With HSE12s, we obtain for the (11-20) surface of Pd2NiAu (R-3m) (4.1 Å film) a calculated energy gap of 0.00 eV.